DFT results

Formula; Symmetry; System; Method; Remark; Result
Mg2YAg; F-43m; -; LDA; doubtful: it includes the strain energy of another functional's geometry; E_form -0.21 eV per atom
ordered TiIrSi0.5Ge0.5; P-6m2; -; r2SCAN; -; E_form -0.83 eV per atom
YLuNb2O8; C2; m/n superlattice, m = 1, n = 1; PBEsol; doubtful; conduction-band effective mass 1.46 mₑ
Au2Zn3Cu3; Pmmn; m/n superlattice, m = 2, n = 2; BEEF-vdW; -; E_form -0.10 eV per atom